Within r2SCAN meta-GGA, tetragonal Hf-Pt-Ag compound Hf4PtAg (P4/mmm) is found to have a ΔHf of -0.45 eV/atom. Within r²SCAN+U+rVV10, RbPbTiCl6 (P1) is found to have a ΔHf of -1.82 eV/atom. orthorhombic magnesium rhodium silicide (MgRhSi) (Pnma) was studied in r2SCAN meta-GGA, where its ΔHf equals -0.74 eV/atom. Within r²SCAN+rVV10, monoclinic CaCm2Te4 (P2/m) is found to have a ΔHf of -1.63 eV/atom. Within r2SCAN meta-GGA, orthorhombic zinc manganese zirconium sulfide (ZnMnZrS4) (Imma) is found to have a ΔHf of -1.32 eV/atom. Within r2SCAN meta-GGA, tetragonal AuHPuSb (P4/nmm) is found to have a ΔHf of -0.59 eV/atom. Within r²SCAN+rVV10, Fr3InAs2 (Ibam) is found to have a ΔHf of -0.56 eV/atom. NaHg2O2Br (P6222) was studied in r2SCAN meta-GGA, where its ΔHf equals -0.91 eV/atom. Within r²SCAN+U, orthorhombic strontium lanthanum manganese oxide (SrLaMn2O6) (Imm2) is found to have a ΔHf of -2.80 eV/atom. Within r2SCAN meta-GGA, BaPb(SO4)2 (Pmc21) is found to have a ΔHf of -2.02 eV/atom. Within r2SCAN meta-GGA, Na2Cu7O2(SeO3)4Cl4 (P-1) is found to have a ΔHf of -0.97 eV/atom. Within r2SCAN meta-GGA, monoclinic fergusonite-type HoNbO4 is found to have a ΔHf of -3.49 eV/atom.